Calculated properties

α-cristobalite SiO2(101) with 4.9 single silanols per nm², band of the Hf-O stretch of OH bonded to Hf (one mode per cell) at the reacting site before the step Hf-O-H* + SiH3(NiPr2) → Hf-O-SiH3* + HNiPr2 (earlier: HfCl4 binds at O-H and loses Cl as HCl, then H2O replaces the grafted group's Cl with OH, releasing HCl (three times)), 1.6 nm² cell; GGA-PBEsol (remark: not checked against measurements; less sure, as it couples to atoms that were held; rough, from few k-points); in-plane IR intensity per cell (x + y) 180 km/mol
hydroxylated α-Al2O3(0001), with 15.3 bridging OH per nm², band of the O-H stretch of OH bonded to two Al (the higher in wavenumber of 2 such; one mode per cell) at the reacting site before the step O-H* + SiH3(NSi2H6) → O-SiH3* + disilazane, 1.4 nm² cell; GGA-PBEsol (remark: not checked against measurements); infrared band strength per cell for out-of-plane polarisation 12 km/mol
β-Si3N4(0001) with 6.0 NH2 and 6.0 NH per nm², band of the scissor of NH2 bonded to two Si (one mode per cell) at the reacting site before the step N-MoCl4* + NH3 → N-MoCl3(NH2)* + HCl (earlier: MoCl5 binds at N-H and loses Cl as HCl; one surface proton had also moved), 1.5 nm² cell; rev-vdW-DF2 (remark: not checked against measurements); infrared band strength per cell for out-of-plane polarisation 20 km/mol
Si(110) covered with hydrogen except at the reacting site, band of the rock of PH2 bonded to Si (one mode per cell) at the reacting site after the step PH3(g) → PH2* + H* (at two bonded surface atoms (bare Si and bare Si)), 1.3 nm² cell; r2SCAN+rVV10 (remark: not checked against measurements; this method's intensities are noisy on Si and Ge, and weak ones by twofold or more; the product may have lower forms); infrared band strength per cell for out-of-plane polarisation 0.2 km/mol
(111)-oriented diamond with hydrogen termination (one H per topmost C), band of the C-H stretch of CH bonded to three C (5 modes per cell) at the reacting site before the step C-H* + MoO2Cl2 → C-MoO2Cl* + HCl, 0.9 nm² cell; GGA-PBEsol (remark: not checked against measurements); infrared band strength per cell for out-of-plane polarisation 64 km/mol
otherwise H-covered 4H-SiC(000-1) with bilayer steps, band of the bend of CH bonded to three Si (2 modes per cell) at the reacting site after the step SiH4(g) → SiH3* + H* (at an atom of a step's edge and the lower terrace's nearest (bare Si and bare C); with very narrow terraces), 2.6 nm² cell; GGA-PBEsol (remark: not checked against measurements; the product may have lower forms; rough, from few k-points); in-plane IR intensity per cell (x + y) 520 km/mol
hydroxylated m-HfO<sub>2</sub>(-111) with 2.3 terminal and 2.3 bridging OH groups per nm², band of the rock of CH3 bonded to Si (the highest in wavenumber of 3 such; 3 modes per cell) at the reacting site after the step O-H* + SiMe3Cl → O-SiMe3* + HCl, 1.3 nm² cell; r2SCAN+rVV10 (remark: not checked against measurements; the product may have lower forms); infrared band strength per cell for out-of-plane polarisation 19 km/mol
bare AlN(10-10), band of the Mo-N stretch of N bonded to two Al and Mo (one mode per cell) at the reacting site after the step MoO2Cl2 → MoO2Cl* + Cl*, 0.9 nm² cell; r2SCAN+rVV10 (remark: not checked against measurements; the product may have lower forms); infrared band strength per cell for out-of-plane polarisation 160 km/mol